First-principles data

Compound & Space group & Case & Theory & Remark & Isotropic hf interaction constant a of ⁶⁹Ga [MHz] & b(⁶⁹Ga) (axial hf term, A∥ = a + 2b) [MHz] \\
\hline
zinc-blende gallium monophosphide & F$\bar{4}$3m, no. 216 & O–Te defect pair (O$_{\mathrm{P}}$–Te$_{\mathrm{P}}$), charge +1, spin 1/2, about C1 symmetry, nucleus: Ga with 1 O at 1.95 Å, 2 P at 2.34 to 2.37 Å and 1 Te at 2.67 Å, 3.76 Å from the atom with the most spin & PBEsol on HSE06 geometries & this charge is never the stable one; the isotropic part lacks core polarization & 174 & 5.75 \\